Computed values

Ta₆NbN₇ in Amm2, #38, neutral nitrogen self-interstitial, 28-atom simulation cell, with respect to the elemental phases by vdW-DF (remark: doubtful: it includes the strain energy of another functional's geometry) -> formation energy 5.78 eV
Sb₃Te₂ in R-3m, #166, neutral vacancy on the antimony sublattice (6-fold site), 65-atom supercell, Te-rich conditions by SOGGA (remark: doubtful: it includes the strain energy of another functional's geometry) -> formation energy 2.24 eV
Sc₂VInN in P4/mmm, #123, neutral vacancy on the nitrogen sublattice, 30-atom simulation cell, with respect to the elemental phases by DFT-HSE06 (remark: doubtful: it includes the strain energy of another functional's geometry) -> formation energy 3.56 eV
Ta₁₃Nb₃ in Amm2, #38, neutral vacancy on the tantalum sublattice (site 2 of 7), 32-atom supercell, Nb-rich conditions by N12 (remark: doubtful: it includes the strain energy of another functional's geometry) -> formation energy 3.21 eV
La₂Ni₄GaSi₃ in P-4m2, #115, neutral vacancy on the silicon sublattice (4-fold site), 30-atom simulation cell, with respect to the elemental phases by OFR2 (remark: doubtful: it includes the strain energy of another functional's geometry) -> formation energy 2.63 eV
MnRuNiAl in F-43m, #216, neutral vacancy on the nickel sublattice, 32-atom simulation cell, with respect to the elemental phases by PET-OMat-S (machine-learned potential) -> formation energy 1.84 eV
Co₂Pt₅Ni₅ in C2/m, #12, neutral interstitial nitrogen, 36-atom simulation cell, with respect to the elemental phases by DFT-PBEsol -> formation energy 1.07 eV
Yb₂Sn in P6₃/mmc, #194, neutral tin-on-ytterbium antisite defect (11-fold site), 36-atom supercell, Sn-rich conditions by r2SCAN-L (remark: doubtful: it includes the strain energy of another functional's geometry) -> formation energy 0.07 eV